DFT results

We ran ωB97M-V//ωB97X-D3(BJ) on gaseous CoH(cod) (name: (1,5-cyclooctadiene)hydridocobalt) (remark: the singlet is spin-contaminated, so the true gap may differ much; a ground state's spin is unsure) and found that its electronic energy of the singlet relative to the triplet is 0.51 eV.